First-principles data

* Ag2SeF6 (C2/m), holes: HSE06+SOC Seebeck coefficient at 900 K (doping 1e+18 per cm³) 742 μV/K, Seebeck coefficient at 900 K (doping 1e+19 per cm³) 544 μV/K, Seebeck coefficient at 900 K (doping 1e+20 per cm³) 348 μV/K, Seebeck coefficient at 900 K (doping 1e+21 per cm³) 167 μV/K
* O9Ru3Sr (P2_1/m): r2SCAN formation energy -1.38 eV/atom